DFT results

Compound; Case; Theory; Remark; Quadrupole coupling C_Q of ¹⁷O [MHz]; Field-gradient asymmetry η
underdense amorphous InGaZnO4 of density 5.24 g/cm³; "O atom (bonded to 2 In and 1 Ga; 2.73 Å from the defect) at an O vacancy holding two H (charge 0; as two H on metals; the missing O was bonded to 1 In, 1 Ga and 1 Zn; nearest metals Ga at 1.7 Å, Zn at 1.8 Å, In at 2.7 Å, Zn at 2.8 Å and In at 3.5 Å)"; DFT (r2SCAN); "such values missed their lab check; a learned potential made the glass"; 4.51; 0.54